Computed values

Formula; Symmetry; System; Theory; Remark; Result
CdNaK2F6; I4/m; substitutional Hg impurity at the Cd site, 1 of 4 replaced; HSE12s; -; density of states within about 0.4 eV of the Fermi level 0.507 states/eV per atom
TiLaGe3; P6_3/mmc; neutral vacancy on the La sublattice, supercell size: 30 atoms; optB88-vdW; -; density of states within about 0.4 eV of the Fermi level 0.453 states/eV per atom
Ni3Si; Pm-3m; Fe substituting for Si, 1 in 8; HSE06 hybrid DFT; -; "density of states within about 0.4 eV of the Fermi level 0.215 states/eV per atom; spin polarisation near the Fermi level 45.30 %; net spin moment of the cell 11.65 μB; largest spin moment on one atom 3.517 μB"
Cu4Pd5; I4/mmm; neutral vacancy on the Pd sublattice (next to 6 Cu and 6 Pd), supercell size: 27 atoms; r2SCAN meta-GGA; -; density of states within about 0.4 eV of the Fermi level 0.838 states/eV per atom
InCuNi4; F-43m; neutral interstitial H, supercell size: 24 atoms; HSEsol; "not the ground state; doubtful"; density of states within about 0.4 eV of the Fermi level 0.586 states/eV per atom
TiZr3N4; P-1; neutral vacancy on the Zr sublattice (site 2 of 2), supercell size: 32 atoms; DFT (PBEsol); doubtful: it relaxed to a cell whose proportions differ from the given one's by over 8%; density of states within about 0.4 eV of the Fermi level 0.311 states/eV per atom
Ru6NbHf5; Immm; -; r²SCAN-L; -; density of states within about 0.4 eV of the Fermi level 0.533 states/eV per atom
Zr3Sb4; I4/mmm; substitutional Hf impurity at the Zr site (14-fold site), 1 of 15 replaced; r2SCAN meta-GGA; -; density of states within about 0.4 eV of the Fermi level 0.469 states/eV per atom
Al3Cu8; C2/m; -; r2SCAN meta-GGA; -; density of states within about 0.4 eV of the Fermi level 0.264 states/eV per atom
NiTi2; I4/mcm; neutral vacancy on the Ni sublattice, supercell size: 24 atoms; HISS; -; density of states within about 0.4 eV of the Fermi level 0.848 states/eV per atom
AlRu4Nb3; P4/mmm; neutral Al on the Nb site (14-fold site), supercell size: 32 atoms; HSE06 hybrid DFT; -; density of states within about 0.4 eV of the Fermi level 0.528 states/eV per atom
WV2; I4/mmm; neutral vacancy on the W sublattice, supercell size: 27 atoms; DFT (PBEsol); -; density of states within about 0.4 eV of the Fermi level 1.241 states/eV per atom